DFT results

According to HISS, a (110)-oriented surface of Y4Ag3Zn in No. 123 (d_slab = 7.5 Å) (remark: doubtful: it includes the strain energy of another functional's geometry) has a specific surface energy of 1.13 J m⁻².

According to vdW-DF2, a (11-20)-oriented surface of rhombohedral barium bismuthate (d_slab = 9.3 Å) (remark: doubtful: it includes the strain energy of another functional's geometry) has a specific surface energy of 0.68 J m⁻².

At the HSEsol level, a (001)-oriented surface of TaNiGe in No. 62 (d_slab = 7.1 Å) (remark: doubtful: it includes the strain energy of another functional's geometry) shows a specific surface energy of 2.97 J m⁻².

At the HISS level, a (010)-oriented surface of GdSi (gadolinium monosilicide) in No. 62 (d_slab = 5.8 Å) (remark: doubtful: it includes the strain energy of another functional's geometry) shows a specific surface energy of 1.16 J m⁻².

At the r2SCAN level, a (110)-oriented surface of VW in No. 129 (d_slab = 8.7 Å) shows a specific surface energy of 3.11 J m⁻².

According to r2SCAN+SOC, a (11-20)-oriented surface of In5NAs3Sb in No. 160 (d_slab = 8.4 Å) (remark: doubtful: it includes the strain energy of another functional's geometry) has a specific surface energy of 0.32 J m⁻².

According to HSE06, a (110)-oriented surface of Ti4RuFe3 in No. 123 (d_slab = 10.4 Å) (remark: doubtful: it includes the strain energy of another functional's geometry) has a specific surface energy of 3.22 J m⁻².

At the MS1 level, a (001)-oriented surface of Zr2N in No. 141 (d_slab = 11.9 Å) (remark: doubtful: it includes the strain energy of another functional's geometry) shows a specific surface energy of 1.72 J m⁻².

At the HISS level, a (100)-oriented surface of YIr2P2 in No. 129 (d_slab = 4.1 Å) (remark: doubtful: it includes the strain energy of another functional's geometry) shows a specific surface energy of 1.64 J m⁻².

According to PBEsol, the (11-20) surface of AgAuPdSn in P3m1 (6.2 Å film) has a specific surface energy of 0.83 J m⁻².

According to PBEsol, a (110)-oriented surface of zircon-type scandium vanadate in No. 141 (d_slab = 7.2 Å) has a specific surface energy of 0.77 J m⁻².

According to HISS+SOC, a (010)-oriented surface of SrLaCuSe3 in No. 11 (d_slab = 10.3 Å) (remark: doubtful: it includes the strain energy of another functional's geometry) has a specific surface energy of 0.72 J m⁻².

At the GAM level, the (001) surface of Y2Zr2N3 in C2/m (11.1 Å film) (remark: doubtful: it includes the strain energy of another functional's geometry) shows a specific surface energy of 1.69 J m⁻².

According to LDA, a (100)-oriented surface of Pd4AuSn in No. 12 (d_slab = 12.5 Å) (remark: doubtful: it includes the strain energy of another functional's geometry) has a specific surface energy of 1.90 J m⁻².

According to HISS, the (100) surface of RuCoNi in C2/m (15.7 Å film) (remark: doubtful: it includes the strain energy of another functional's geometry) has a specific surface energy of 1.80 J m⁻².

According to PBEsol, the (100) surface of BaMg2AgSi in I4mm (9.1 Å film) has a specific surface energy of 0.87 J m⁻².

According to PBEsol, the (110) surface of Sc5Pd4Zn in P4/mmm (9.2 Å film) has a specific surface energy of 1.35 J m⁻².

At the HSE06 level, a (11-20)-oriented surface of Mo2C (dimolybdenum carbide) in No. 166 (d_slab = 8.9 Å) (remark: doubtful: it includes the strain energy of another functional's geometry) shows a specific surface energy of 3.51 J m⁻².

According to sX-LDA, a (100)-oriented surface of RbSrCl2Br in No. 127 (d_slab = 7.6 Å) (remark: doubtful: it includes the strain energy of another functional's geometry) has a specific surface energy of 0.26 J m⁻².

At the r2SCAN level, the (001) surface of IrAl3 in Cmcm (8.4 Å film) shows a specific surface energy of 1.94 J m⁻².

At the SG4 level, a (11-20)-oriented surface of Ba2AuCuAs2 in No. 187 (d_slab = 8.8 Å) (remark: doubtful: it includes the strain energy of another functional's geometry) shows a specific surface energy of 0.71 J m⁻².

According to PBEsol, the (110) surface of LaYNi2Ge4 in Amm2 (7.4 Å film) has a specific surface energy of 1.38 J m⁻².

At the HSE03 level, the (010) surface of PdNi2P in Cmcm (8.3 Å film) (remark: doubtful: it includes the strain energy of another functional's geometry) shows a specific surface energy of 1.53 J m⁻².

According to MACE-MPA-0 (machine-learned potential), a (010)-oriented surface of CuGa2AsSe2 in No. 36 (d_slab = 10.3 Å) has a specific surface energy of 0.27 J m⁻².